Simulation summary

Th4AmO10 (I4/mmm) / r2SCAN meta-GGA / net magnetic moment 0.33 μB per atom